First-principles data

r2SCAN meta-GGA run on diffusion of the pair of substitutional C and a vacancy on Si sites along the (011) twin boundary in MnP-type NiSi (remark: not checked against measurements) finished: diffusion barrier along [100] = 1.49 eV, diffusion barrier along [01-1] = 1.39 eV, excess migration barrier over bulk for the easiest direction = 0.55 eV, migration barrier in the easiest direction minus the bulk's, plus the segregation energy = -0.17 eV
DFT (PBEsol) run on diffusion of the pair of substitutional Cu and a vacancy on Si sites in bulk C11b MoSi2 (remark: not checked against measurements) finished: migration energy barrier = 0.52 eV
PBEsol on r2SCAN geometries run on Mo3Si (Pm-3n), vacancy-mediated migration of Cd, substitutional on the Mo site, paired with V_Mo (remark: not checked against measurements; an upper bound; activation energies built on it missed their lab check) finished: diffusion barrier along [010] = 3.59 eV, Em (3D), upper bound = 3.88 eV, energy of the highest solute–vacancy exchange transition state above the lowest-energy solute–vacancy pair = 2.06 eV
r2SCAN meta-GGA run on Mo3Al (Pm-3n), vacancy-mediated migration of Pt, substitutional on the Mo site, paired with V_Mo (remark: not checked against measurements; an upper bound; activation energies built on it missed their lab check) finished: diffusion barrier along [010] = 3.47 eV, Em (3D), upper bound = 3.79 eV, energy of the highest solute–vacancy exchange transition state above the lowest-energy solute–vacancy pair = 2.74 eV
RPBE on r2SCAN geometries run on ZrN (Fm-3m), vacancy-mediated migration of Cd, substitutional on the N site, paired with V_N (remark: not checked against measurements; activation energies built on it missed their lab check) finished: migration energy for three-dimensional diffusion = 3.06 eV, energy of the highest solute–vacancy exchange transition state above the lowest-energy solute–vacancy pair = 2.24 eV
HSE06 hybrid DFT run on cubic Sc2O3, Y–vacancy pair moving on the Sc sublattice, path: the lowest for long-range travel along one line, charge -3 (remark: not checked against measurements) finished: Em = 2.77 eV
optB86b-vdW on r2SCAN geometries run on TiSi2 (Cmcm), vacancy-mediated migration of Ru, on the Ti site, paired with a V_Ti, axes a < c < b (remark: not checked against measurements; an upper bound; activation energies built on it missed their lab check) finished: diffusion barrier along [100] = 4.18 eV, upper bound on Em for in-plane migration in (010) = 4.68 eV, energy of the highest solute–vacancy exchange transition state above the lowest-energy solute–vacancy pair = 3.53 eV
RPBE on r2SCAN geometries run on TiB2 (P6/mmm), vacancy-mediated migration of Nb, substitutional on the Ti site, paired with V_Ti (remark: not checked against measurements; activation energies built on it missed their lab check) finished: migration energy in the (001) plane = 7.06 eV, Em (3D), upper bound = 10.08 eV, energy of the highest solute–vacancy exchange transition state above the lowest-energy solute–vacancy pair = 7.06 eV
r2SCAN meta-GGA run on Ta2N (P-31m), vacancy-mediated migration of Ge, substitutional on the Ta site, paired with V_Ta (remark: not checked against measurements; activation energies built on it missed their lab check) finished: diffusion barrier along [001] = 3.89 eV, Em (3D), upper bound = 3.90 eV, energy of the highest solute–vacancy exchange transition state above the lowest-energy solute–vacancy pair = 3.89 eV
PBEsol on r2SCAN geometries run on TiAl3 (I4/mmm), vacancy-mediated migration of Bi, substitutional on the Al site, paired with V_Al (remark: not checked against measurements; an upper bound; activation energies built on it missed their lab check) finished: migration energy in the (001) plane = 0.91 eV, Em (3D), upper bound = 1.68 eV, energy of the highest solute–vacancy exchange transition state above the lowest-energy solute–vacancy pair = 0.49 eV
RPBE on r2SCAN geometries run on Ru2Al3 (I4/mmm), vacancy-mediated migration of Zr, from substitutional Zr on the Ru sublattice plus an Ru vacancy, the most stable pair having Zr on an Al site (remark: not checked against measurements; activation energies built on it missed their lab check) finished: migration energy in the (001) plane = 2.75 eV, Em (3D), upper bound = 6.22 eV, energy of the highest solute–vacancy exchange transition state above the lowest-energy solute–vacancy pair = 2.75 eV
r2SCAN meta-GGA run on Hf (P63/mmc), Ag migration by the interstitial mechanism (remark: not checked against measurements; too small to resolve in some methods; activation energies built on it missed their lab check) finished: migration energy for three-dimensional diffusion = 0.14 eV
DFT (PBEsol) run on diffusion of the pair of substitutional Cu and a vacancy on Si sites along the Σ11 (113)[1-10] symmetric tilt grain boundary in fluorite CoSi2 (remark: not checked against measurements; a lower path may exist) finished: diffusion barrier along [33-2] = 2.47 eV
PBEsol on r2SCAN geometries run on TaN (P-62m), vacancy-mediated migration of Mn, substitutional on the Ta site, paired with V_Ta (remark: not checked against measurements; activation energies built on it missed their lab check) finished: migration energy in the (001) plane = 4.36 eV, Em (3D), upper bound = 4.61 eV, energy of the highest solute–vacancy exchange transition state above the lowest-energy solute–vacancy pair = 1.47 eV
r2SCAN meta-GGA run on W adatom on the mixed Si–W termination of C11b WSi2(103), unreconstructed (remark: this method missed its lab check on pure metals' adatoms; its lowest form is W on Si's site plus Si adatom; this ideal face wouldn't be stable in equilibrium) finished: diffusion barrier Em along [010] = 0.54 eV, transition-state energy above the lowest-lying metastable state on the migration path along [010] = 0.35 eV, ETS − E(unreconstructed defect) for migration along [010] = 0.17 eV
DFT (PBEsol) run on diffusion of the Ni vacancy along the coincidence interface of NiAl(110) with N-terminated wurtzite AlN(000-1), periodic interface cell with 8:11 surface cells, 12.4° between the lattices, AlN strain 3.7% × -2.7% (remark: the same calculation in r2SCAN missed its lab check; an idealized interface) finished: diffusion barrier along [001] = 2.31 eV, diffusion barrier along [1-10] = 2.29 eV, excess migration barrier over bulk for the easiest direction = -0.35 eV, migration barrier in the easiest direction minus the bulk's, plus the segregation energy = -1.39 eV
RPBE on r2SCAN geometries run on RuSi (Pm-3m), vacancy-mediated migration of Be, substitutional on the Ru site, paired with V_Ru (remark: not checked against measurements; an upper bound; activation energies built on it missed their lab check) finished: migration energy for three-dimensional diffusion = 2.96 eV, energy of the highest solute–vacancy exchange transition state above the lowest-energy solute–vacancy pair = 1.00 eV
optB86b-vdW on r2SCAN geometries run on TaSi2 (P6_222), vacancy-mediated migration of Hf, substitutional on the Ta site, paired with V_Ta (remark: not checked against measurements; an upper bound; activation energies built on it missed their lab check) finished: diffusion barrier along [001] = 5.51 eV, Em (3D), upper bound = 5.52 eV, energy of the highest solute–vacancy exchange transition state above the lowest-energy solute–vacancy pair = 4.76 eV
RPBE run on diffusion of the Mo vacancy along the coincidence interface of tetragonal MoSi2(110) with Ti-terminated TiN(111), periodic interface cell with 4:9 surface cells, 0.1° between the lattices, TiN strain 0.9% × 0.6% (remark: the same calculation in r2SCAN missed its lab check; an idealized interface) finished: diffusion barrier along [-111] = 3.85 eV, migration barrier in the plane, perpendicular to [-111] = 3.85 eV, excess migration barrier over bulk for the easiest direction = -1.48 eV, migration barrier in the easiest direction minus the bulk's, plus the segregation energy = -3.25 eV
r2SCAN meta-GGA run on MoC (P-6m2), vacancy-mediated migration of W, substitutional on the Mo site, paired with V_Mo (remark: not checked against measurements; activation energies built on it missed their lab check) finished: migration energy in the (001) plane = 3.40 eV, Em (3D), upper bound = 3.55 eV, energy of the highest solute–vacancy exchange transition state above the lowest-energy solute–vacancy pair = 3.40 eV
RPBE on r2SCAN geometries run on TiN (Fm-3m), Be migration by the interstitial mechanism (remark: not checked against measurements) finished: migration energy for three-dimensional diffusion = 1.86 eV, formation energy of the highest transition state for Be migration, referenced to bulk Be = 5.51 eV
DFT (PBEsol) run on diffusion of the substitutional Ti–Rh-vacancy pair along the Σ3 (112)[1-10] STGB of CsCl-type RhAl (remark: not checked against measurements; a path might leave an antisite behind; not relaxed in its magnetic state) finished: diffusion barrier along [11-1] = 3.74 eV, excess migration barrier over bulk for the easiest direction = -0.73 eV, migration barrier in the easiest direction minus the bulk's, plus the segregation energy = -1.64 eV
r2SCAN meta-GGA run on diffusion of the B interstitial or interstitialcy in bulk diamond-cubic Si, Q = +1 (remark: not checked against measurements; no finite-size charge correction) finished: migration energy barrier = 0.74 eV
r2SCAN meta-GGA run on Ti3SiC2 (P6_3/mmc), vacancy-mediated migration of Rh, substitutional on the Si site, paired with V_Si (remark: not checked against measurements; a lower path may be missing; activation energies built on it missed their lab check) finished: migration energy in the (001) plane = 0.74 eV, energy of the highest solute–vacancy exchange transition state above the lowest-energy solute–vacancy pair = 0.39 eV